With r2SCAN+rVV10, we obtain for Ba₂Ti₃S₈ in C2/m a theoretical smallest valence-to-conduction band separation at the same k-point of 0.93 eV.
With GW (G0W0@r2SCAN), we obtain for ScBr3 in R-3 a theoretical smallest valence-to-conduction band separation at the same k-point of 5.58 eV, a quasiparticle renormalization factor Z at the VBM of 0.78, a Z factor at the conduction band edge of 0.74, a theoretical energy gap including spin-orbit interaction of 5.26 eV and a theoretical minimum direct band gap with spin-orbit coupling of 5.52 eV. Experimentally, ScBr3 (R-3) has an optical gap of 3.5 eV (p to d band edge, approximate, optical absorption).
Calculations on POF in P2₁ with HSE06 hybrid DFT yield a theoretical smallest valence-to-conduction band separation at the same k-point of 5.22 eV and a theoretical energy gap including spin-orbit interaction of 5.19 eV.
Calculations on Na₂LiHgCl₅ in Cmc2₁ with r2SCAN+rVV10 yield a theoretical smallest valence-to-conduction band separation at the same k-point of 2.97 eV and a theoretical energy gap including spin-orbit interaction of 2.68 eV.
Calculations on C₁₈H₁₆O₅S in P1̄ with HSE06 hybrid DFT yield a theoretical smallest valence-to-conduction band separation at the same k-point of 3.40 eV and a theoretical energy gap including spin-orbit interaction of 3.28 eV.
With HSE06 hybrid DFT, we obtain for Y₃CuSnSe₇ in P6₃ a theoretical smallest valence-to-conduction band separation at the same k-point of 1.93 eV, a theoretical energy gap including spin-orbit interaction of 1.85 eV and a theoretical minimum direct band gap with spin-orbit coupling of 1.85 eV.
Calculations on Na₆PdP₂ in R3̄m with r2SCAN meta-GGA yield a theoretical smallest valence-to-conduction band separation at the same k-point of 0.68 eV.
Calculations on BaMgHgF6 in Imma with r2SCAN meta-GGA yield a theoretical smallest valence-to-conduction band separation at the same k-point of 3.40 eV and a theoretical energy gap including spin-orbit interaction of 3.09 eV.
Calculations on Cs₄Rb₂BiSb in P6̄m2 with HSE06 hybrid DFT yield a theoretical smallest valence-to-conduction band separation at the same k-point of 0.73 eV, a theoretical energy gap including spin-orbit interaction of 0.25 eV and a theoretical minimum direct band gap with spin-orbit coupling of 0.34 eV.
Calculations on CsCuPS₃ in P2₁/c with HSE06 hybrid DFT yield a theoretical smallest valence-to-conduction band separation at the same k-point of 3.37 eV and a theoretical energy gap including spin-orbit interaction of 3.30 eV.
With HSE06 hybrid DFT, we obtain for high-temperature clinoenstatite (MgSiO3) in C2/c a theoretical smallest valence-to-conduction band separation at the same k-point of 6.74 eV and a theoretical energy gap including spin-orbit interaction of 6.58 eV. Experimentally, MgSiO3 (enstatite, Pbca) has a band gap of 8.8 eV (300 K, normal-incidence specular reflectance).
Calculations on MgHgSe₂ in P2₁/m with r2SCAN+rVV10 yield a theoretical smallest valence-to-conduction band separation at the same k-point of 0.98 eV and a theoretical energy gap including spin-orbit interaction of 0.96 eV.
Calculations on SrSn(SO4)2 in P-3 with HSE06 hybrid DFT yield a theoretical smallest valence-to-conduction band separation at the same k-point of 4.98 eV, a theoretical energy gap including spin-orbit interaction of 4.84 eV and a theoretical minimum direct band gap with spin-orbit coupling of 4.94 eV.
Calculations on NbFeOsAl in F4̄3m with HSE06 hybrid DFT yield a theoretical smallest valence-to-conduction band separation at the same k-point of 0.93 eV, a theoretical energy gap including spin-orbit interaction of 0.85 eV and a theoretical minimum direct band gap with spin-orbit coupling of 0.85 eV.
With HSE06 hybrid DFT, we obtain for GdTa₇O₁₉ in P6̄c2 a theoretical smallest valence-to-conduction band separation at the same k-point of 4.80 eV and a theoretical energy gap including spin-orbit interaction of 4.64 eV.
With HSE06 hybrid DFT, we obtain for ZnCoO(PO4) in P-1 a theoretical smallest valence-to-conduction band separation at the same k-point of 3.08 eV.
Calculations on AgPbInF₆ in P4₂nm with HSE06 hybrid DFT yield a theoretical smallest valence-to-conduction band separation at the same k-point of 5.01 eV, a theoretical energy gap including spin-orbit interaction of 4.58 eV and a theoretical minimum direct band gap with spin-orbit coupling of 4.75 eV.
With HSE06 hybrid DFT, we obtain for MgCuAs in P6₃mc a theoretical smallest valence-to-conduction band separation at the same k-point of 0.32 eV, a theoretical energy gap including spin-orbit interaction of 0.23 eV and a theoretical minimum direct band gap with spin-orbit coupling of 0.25 eV.
Calculations on K2Rh2USe6 in C2/m with HSE06 hybrid DFT yield a theoretical smallest valence-to-conduction band separation at the same k-point of 1.70 eV.
With HSE06 hybrid DFT, we obtain for Cu₂P₈Se₃Br₂ in Pbcm a theoretical smallest valence-to-conduction band separation at the same k-point of 2.28 eV and a theoretical energy gap including spin-orbit interaction of 2.19 eV.
Calculations on clinopyroxene CaMnGe₂O₆ with HSE06 hybrid DFT yield a theoretical smallest valence-to-conduction band separation at the same k-point of 3.19 eV.
Calculations on Zn4MnO5 in Cm with HSE06 hybrid DFT yield a theoretical smallest valence-to-conduction band separation at the same k-point of 1.91 eV.
With HSE06 hybrid DFT, we obtain for CuC₄N₁₀H₁₀Cl₂ in P1̄ a theoretical smallest valence-to-conduction band separation at the same k-point of 3.34 eV.
Calculations on Rb3NaS2 in Ibam with HSE06 hybrid DFT yield a theoretical smallest valence-to-conduction band separation at the same k-point of 3.09 eV and a theoretical energy gap including spin-orbit interaction of 3.09 eV.